DFT results

Within optB88-vdW, Ta2Hf2CN3 [P4mm, #99] is found to have an average DOS within approximately ±0.2 eV of the Fermi level of 0.325 states/eV per atom.
AlGe2Sb [I-42d, #122] ((001) biaxial strain, ε∥ = +1.6%, ε⊥ = 0) was studied in HISS, where its calculated min. direct gap equals 1.067 eV, its E_strained − E_unstrained equals 6.004 meV/atom and its mean in-plane stress σ∥ (positive = tensile) equals 2.227 GPa.
Within DFT-PBEsol, NiRuMo2 [P4/mmm, #123] is found to have a stiffness matrix element C13 of 215.3 GPa, a stiffness matrix element C33 of 435.3 GPa, a stiffness matrix element C44 of 173.0 GPa, a Hill-averaged Poisson ratio of 0.303, a longitudinal acoustic velocity (polycrystalline average) of 6.518 km s⁻¹ and a transverse elastic wave velocity in the polycrystal of 3.468 km s⁻¹.
Within DFT-HSE06, LiBa4CuC2O10 [I-42m] is found to have a min. optical phonon freq. at Γ (imag. as negative) of 44.13 1/cm.
Within r2SCAN+D3(BJ), Nb2HfSnS8 [P2/m, #10] is found to have an enthalpy of formation of -1.18 eV atom⁻¹.
ordered Cd0.75Hg0.25S [P-43m, #215] was studied in DFT-HSE06, where its calculated band-gap energy equals 1.47 eV.
TiK2Cl2I4 [C2/m, #12] (at the lattice parameters of K2HfCl2I4) was studied in evGW@r2SCAN, where its calculated band-gap energy equals 3.96 eV.
AuNa4IBrCl [P2/m, #10] (+0.8% [001] uniaxial strain) was studied in DFT-r2SCAN, where its longest Au–X distance (X = first-shell neighbor) equals 3.054 Å and its ⟨ε⊥⟩ equals -0.233 %.